First-principles data

[r2SCAN, at 300 K with vibrations] Mg₂VP₃N₈ [R3]: volume at 300 K with vibrations by r2SCAN = 11.50 Å³ per atom
[HSE06] Sr3WO6 [P21/c], temperature: 300: lattice thermal conductivity in its best direction at 300 K by the Boltzmann equation in HSE06 = 1.78 W/(m K), mean lattice thermal conductivity with one isotope of each element at 300 K by the Boltzmann equation in HSE06 = 1.68 W/(m K), share of the heat-carrying phonons' scattering that is by four-phonon collisions at 300 K by the Boltzmann equation in HSE06 = 18.0 %, free path beyond which half of the heat is carried at 300 K by the Boltzmann equation in HSE06 = 12.2 nm, lattice thermal conductivity along a at 300 K by the Boltzmann equation in HSE06 = 1.57 W/(m K), lattice thermal conductivity along b at 300 K by the Boltzmann equation in HSE06 = 1.69 W/(m K)
[r2SCAN] NiCuAl₃Ge [R3m]: net moment = 0.0 μB per atom
[the spin-polarised Bethe-Salpeter equation (on G0W0's levels from HSE06)] NiH₁₀As₄O₁₆ [P-1]: energy of the lowest d-d exciton by the Bethe-Salpeter equation = 0.43 eV
[HSE06+D3] InAl₄Bi₂Sb₃ [R3m]: calculated band gap = 1.1 eV
[r2SCAN+rVV10] Ba₂OI₂ [Ibam]: bulk modulus = 28 GPa
[Boltzmann equation in r2SCAN] Au3ScO6 [C2/m], temperature: 300: mean lattice thermal conductivity at 300 K by the Boltzmann equation in r2SCAN = 7.21 W/(m K), lattice thermal conductivity in its worst direction at 300 K by the Boltzmann equation in r2SCAN = 3.28 W/(m K), ratio of the best direction's lattice thermal conductivity to the worst's at 300 K by the Boltzmann equation in r2SCAN = 3.23, mean width of the phonons, as a share of their frequency, at 300 K by the Boltzmann equation in r2SCAN = 1.74 %, share of the lattice thermal conductivity that is tunnelling between modes at 300 K by the Boltzmann equation in r2SCAN = 4.16 %
[r2SCAN] Hf₂SiAsTe₂ [P-4m2]: bulk modulus = 37 GPa
[r2SCAN] CsCuPTe₂Se [P2₁/c]: energy of formation = -0.5 eV per atom
[r2SCAN] Ag₃Be₂AuSi₂Se₈ [P-4]: volume = 22 Å³ per atom
[phonons alone in r2SCAN, at 300 K] Ti₃Zn₄Al₅ [Pmmm], spin-orbit: if heavy: phonon-limited resistivity at 300 K in r2SCAN, with any correction for spin-orbit coupling = 8.82 μΩ cm, mean free path of electrons at 300 K in r2SCAN, with any correction for spin-orbit coupling = 17.6 nm
[Boltzmann equation in r2SCAN+rVV10] Ge₆W₈Mo₃As₆Te₅Se₂S₁₅ [P3]: share of the lattice thermal conductivity that is tunnelling between modes at 300 K by the Boltzmann equation in r2SCAN = 2.00 %, mean width of the phonons, as a share of their frequency, at 300 K by the Boltzmann equation in r2SCAN = 0.60 %, mean lattice thermal conductivity in r2SCAN with dispersion forces at 300 K = 22.6 W/(m K)
[r2SCAN+rVV10] CsNaIn₂Te₄ [P4/mcc]: volume = 35 Å³ per atom
[r2SCAN, from the optical spectrum] VRuIr6 [Fm-3m]: plasma energy of the free electrons = 7.50 eV
[r2SCAN+rVV10] KAgSe₂ [P4/mbm], (100) surface plane: surface energy = 0.3 J/m²
[Boltzmann equation in PET-MAD, on a structure that the potential relaxed and DFT didn't] Cs₅SiAs₃ [P-62m], temperature: 300: share of the lattice thermal conductivity that is tunnelling between modes at 300 K by the Boltzmann equation in a learned potential = 15.50 %, share of the heat-carrying phonons' scattering that is by four-phonon collisions at 300 K by the Boltzmann equation in a learned potential = 25.5 %, free path beyond which half of the heat is carried at 300 K by the Boltzmann equation in a learned potential = 8.2 nm, lattice thermal conductivity along a at 300 K by the Boltzmann equation in a learned potential = 0.33 W/(m K), lattice thermal conductivity along b at 300 K by the Boltzmann equation in a learned potential = 0.33 W/(m K), lattice thermal conductivity along c at 300 K by the Boltzmann equation in a learned potential = 0.61 W/(m K)